{"formula": "monoclinic Zr₂PdZn₂", "sg": "C2/m, No. 12", "xc": "DFT (r2SCAN)", "interband part of Im ε(ω) at a photon energy of 0.5 eV": 82, "interband part of Im ε(ω) at a photon energy of 0.75 eV": 60, "interband part of Im ε(ω) at a photon energy of 1 eV": 49, "interband part of Im ε(ω) at a photon energy of 1.25 eV": 36, "interband part of Im ε(ω) at a photon energy of 1.5 eV": 27, "interband part of Im ε(ω) at a photon energy of 2 eV": 18}
{"formula": "monoclinic LaAg₂SnSe₄", "sg": "P2/m, No. 10", "xc": "r2SCAN+rVV10", "interband part of Im ε(ω) at a photon energy of 0.5 eV": 3.8, "interband part of Im ε(ω) at a photon energy of 0.75 eV": 4.3, "interband part of Im ε(ω) at a photon energy of 1 eV": 2.9, "interband part of Im ε(ω) at a photon energy of 1.25 eV": 3.2, "interband part of Im ε(ω) at a photon energy of 1.5 eV": 5.9, "interband part of Im ε(ω) at a photon energy of 2 eV": 6.1}
{"formula": "orthorhombic LaRhN₃", "sg": "Cmmm, No. 65", "xc": "DFT (r2SCAN)", "interband part of Im ε(ω) at a photon energy of 3 eV": 8.2, "interband part of Im ε(ω) at a photon energy of 5 eV": 5.0}
{"formula": "tetragonal Sc₂RuGe₂", "sg": "P4/mbm, No. 127", "xc": "DFT (r2SCAN)", "interband part of Im ε(ω) at a photon energy of 0.5 eV": 38, "interband part of Im ε(ω) at a photon energy of 0.75 eV": 17, "interband part of Im ε(ω) at a photon energy of 1 eV": 17, "interband part of Im ε(ω) at a photon energy of 1.25 eV": 17, "interband part of Im ε(ω) at a photon energy of 1.5 eV": 13, "interband part of Im ε(ω) at a photon energy of 2 eV": 18}